Q: What does PBEsol+DMFT give for TaMoCo5Pt (space group Amm2)?
A: The largest screened d-shell local moment in the paramagnetic phase is 0.303 Bohr magnetons, the largest instantaneous d-electron local moment is 1.776 Bohr magnetons and the m*/m_band is 1.550.

Q: What does PET-OMat-S (machine-learned potential) give for PbPt2Pu2 (space group P4/mbm, #127)?
A: The G_Hill is 31.17 GPa, the aggregate Young's modulus Y (VRH) is 84.36 GPa, the C11 is 138.4 GPa, the C12 is 76.31 GPa, the C13 is 79.34 GPa and the C33 is 117.7 GPa.

Task: estimate the HSEsol result for Au2NiCo3Mn2N (space group Fmm2, #42) (biaxial ε∥ = -0.75%, (001) plane).
Answer: computed electronic band gap 0.00 eV

Q: What does GFN1-xTB (tight binding) give for MgPb5SeTe5 (space group P3m1, #156)?
A: The volume per atom is 28.3 Å³ per atom.

Q: What does rVV10 give for WHfSe4 (space group P2/m, #10)?
A: The volume per atom is 23.2 Å³ per atom.

Task: estimate the rMS-RPBEl result for AgRbSiH6 (space group P312, #149).
Answer: me* 0.40 m_0

Q: What does HSE06 hybrid DFT give for tristrontium dinitride (Sr3N2) (space group C2/m, #12) (uniaxial strain ∥ [100]: +3%, transverse dimensions constant)?
A: The computed minimum direct band gap is 1.435 eV.

Q: What does GGA-PBEsol give for molybdenum(III) sulfide (Mo2S3) (space group P21/m, #11) (biaxial ε∥ = +1.5%, (001) plane)?
A: The ΔE vs. the undeformed cell is 4.067 meV per atom and the mean in-plane normal stress in the tension-positive convention is 2.906 GPa.